crystal & space group & theory & r2SCAN gap with the coupling [eV] \\
\hline
Ag2 F3 H1 & P-1 & r2SCAN with spin–orbit coupling & 1.03 \\
C8H15Cl3N2O4 & P21 & r2SCAN with spin–orbit coupling & 4.53 \\
cesium selenide & Pnma & r2SCAN with spin–orbit coupling & 2.55 \\
Ag2 Ge1 Hg1 S2 Se2 & C2 & r2SCAN with spin–orbit coupling & 0.52 \\
silver niobium sulfide Ag$_{7}$NbS$_{6}$ & P1 & r2SCAN with spin–orbit coupling & 0.94 \\
strontium gallium aluminum selenide Sr$_{2}$GaAlSe$_{5}$ & Cmc2$_{1}$ & r2SCAN with spin–orbit coupling & 1.73 \\
cesium silver copper sulfide CsAg$_{2}$CuS$_{2}$ & C2/m & r2SCAN with spin–orbit coupling & 1.94 \\
C$_{14}$H$_{12}$Br$_{2}$N$_{8}$O$_{4}$Pd & P-1 & r2SCAN with spin–orbit coupling & 1.42 \\
barium cerium titanium oxide Ba$_{2}$CeTiO$_{6}$ & C2/m & r2SCAN with spin–orbit coupling & 2.38 \\
Ge1 Li4 O6 Pd1 & C2 & r2SCAN with spin–orbit coupling & 2.37 \\
Bi2ScGaO6 & P21/c & r2SCAN with spin–orbit coupling & 2.65 \\
rubidium niobium sulfide Rb$_{3}$NbS$_{4}$ & Pnma & r2SCAN with spin–orbit coupling & 2.80 \\